First-principles data

| Formula | Space group | Method | Volume [Å³/atom] |
|---|---|---|---|
| hexagonal AcAl2 | P6/mmm | DFT-r2SCAN | 28.1 |